Calculated properties

When LiGdCu2F8 (I422) is calculated with r2SCAN+U, the volume per atom is 12 Å³/atom.
We ran r²SCAN on Rh2Ca3Sb3 (Cmcm) and found that its real part of the dielectric constant at a wavelength of 633 nm is 1.2 and its absorptive part ε2 of the complex permittivity for 633 nm light is 15.
We ran r2SCAN+U+rVV10 on CoW2Cl10 (Cc) and found that its Curie temperature TC is 15 K, its magnetic ordering temperature in the mean-field approximation is 74 K, its paramagnetic Curie–Weiss temperature is -47 K and its magnon bandwidth W is 34 meV.
We ran r2SCAN+rVV10 on ZrInLiBr6 (P-31c) and found that its n-type DOS effective mass is 2.6 m₀, its effective conduction band density of states (300 K) is 1e+20 cm⁻³, its energy separation to the next conduction band is 0.12 eV, its hole effective mass is 0.67 m₀, its hole DOS effective mass is 0.65 m₀ and its effective density of states in the valence band at 300 K is 1.3e+19 cm⁻³.
When InPd14Hf (P4/mmm) is calculated with r²SCAN, the volume per atom is 15 Å³/atom.
When In3AgCu2La3 (P-62m) is calculated with r²SCAN, the ρλ figure of merit along the worst transport axis is 35.9 ×10⁻¹⁶ Ω m².
We ran r²SCAN on CrNi2Rh5 (I4/mmm) and found that its volume per atom is 13 Å³/atom.
We ran r²SCAN on AuCoSc2C (P4/mmm) and found that its unscreened Drude plasma energy is 3.31 eV, its position of the lowest plasmon resonance is 13.57 eV, its total solar absorptance of an opaque surface is 48 %, its luminous transmittance of a 10 nm thick film is 32 %, its spectral width of the hyperbolic regime is 0.00 eV and its average interband contribution to Im(ε) in the 800–2500 nm range is 28.
We ran r2SCAN+U on U2Lu3O10 (C2/m) and found that its electron m* at 2° relative to the a–b plane normal is 1.4 m₀ and its electron mass parallel to the b-axis is 2.4 m₀.
We ran r2SCAN+rVV10 on SnIn3I5 (P2_1/c) and found that its electric field gradient Vzz at Sn is -1.84 ×10²¹ V/m² and its ηQ(Sn) is 0.97.
When PaTlCl6 (C2/m) is calculated with r2SCAN+rVV10, the n-type DOS effective mass is 33 m₀, the effective conduction band density of states (300 K) is 4.7e+21 cm⁻³, the energy separation to the next conduction band is 0.18 eV, the hole effective mass is 1.7 m₀, the hole DOS effective mass is 1.8 m₀ and the effective density of states in the valence band at 300 K is 6e+19 cm⁻³.
We ran r2SCAN+U on KPuP2O8 (C2/m) and found that its average volume of potassium atoms by Bader partitioning is 21.4 Å^3, its average volume of plutonium atoms by Bader partitioning is 14.8 Å^3, its average volume of phosphorus atoms by Bader partitioning is 3.0 Å^3 and its average volume of oxygen atoms by Bader partitioning is 17.4 Å^3.
When ErSm3Tl4S8 (R-3m) is calculated with r2SCAN+rVV10 shifted to the HSE06 gap, the refractive index at 589 nm (E ⊥ c) is 2.75 and the index of refraction for c-polarized light (589 nm) is 2.82.
We ran r2SCAN+rVV10 on AgGaTe2 (I-42d) and found that its barycentre of the filled part of the Te 5s band referenced to the valence band edge Ev is -11.46 eV, its Te 5p orbital occupancy per atom is 4.4 and its barycentre of the filled part of the Te 5p band referenced to the valence band edge Ev is -2.83 eV.
We ran r2SCAN+rVV10 on Sb3SeBr7 (P3m1) and found that its E_hull is 32 meV/atom, its energy of cohesion is 2.54 eV per atom, its mass per unit volume is 4.70 g cm⁻³ and its SOC-corrected formation energy is -0.575 eV per atom.
When BaZn3C4O12 (R32) is calculated with HSE06, the calculated energy band gap is 5.9 eV.